Formula & System & Theory & Remark & Energy of the transition state less that on the clean surface, both relative to the gas [eV] \\
\hline
Rh(hfac)(CO)$_2$* → Rh(CF$_3$C(O)CC(CF$_3$)O)(CO)$_2$* + H* on Rh(211) with 5.6 Al atoms nm⁻² preadsorbed & 1.78 nm² cell, hfac: hexafluoroacetylacetonate & rev-vdW-DF2 & this method missed its lab check on clean surfaces' barriers; the barrier may be too low, as DFT didn't follow the whole path; it binds differently on the clean surface & -0.67 \\
reaction Ir(cod)(Cp)* → Ir(cyclo[CCH2CH2CHCHCH2CH2CH])(Cp)* + H* on Ir(111) precovered with 5.6 NH per nm² & 1.61 nm² cell, cod: 1,5-cyclooctadiene & RPBE//rev-vdW-DF2 & the layer has a lower arrangement that the search missed; the layer rearranges into a higher form than its reference, and a lower one may exist; the search may have missed a lower arrangement of the layer; it binds differently on the clean surface & 0.38 \\